Computed values

When the reaction O-[C4H12NSi]* + CoCp2 → O-Co(C5H5)* + [C4H12NSi]C5H5 (CoCp2 = bis(cyclopentadienyl)cobalt) at a full inhibitor layer of bis(dimethylamino)dimethylsilane (bound by SiMe2(NMe2)2 + H* → SiC4H12N* + C2H7N; 2.1 per nm²) on amorphous SiO₂ with 4.1 OH per 100 Å² of surface (lateral cell area: 1.45 nm²) is calculated with rev-vdW-DF2//r²SCAN+rVV10 (remark: not checked against measurements; from a constrained structure, not a true saddle; its electronic state is in doubt; one patch of a glass that a learned potential made; the slab has a lower form), the transition-state energy relative to the separated reactants is 3.85 eV and the transition-state energy relative to the adsorbed state is 4.54 eV. When the reaction In-O + H2O → In-OH + H-O of one molecule with one In-O bond in InGaZnO₄ in the amorphous state (for one 2.13 Å bond chosen for a low-energy transition state, attacked In bonded to 5 O, leaving O bonded to 1 Ga and 2 In at 94° and 120° to that bond) is calculated with PBE0-D3(BJ) on r²SCAN+rVV10 geometries (remark: barely checked against measurements; a learned potential made the glass; probably about 0.2 eV too low, to judge by coupled cluster on molecules; the search is unsure in glasses with a metal; the attacked bond doesn't fully break), the energy of the transition state with respect to the separated reactants (free molecule and glass) is 0.08 eV.